Within DFT (PBE), W3Ag intermetallic (space group Pm-3m, No. 221) is found to have a volume per atom of 16.2 Å³/atom.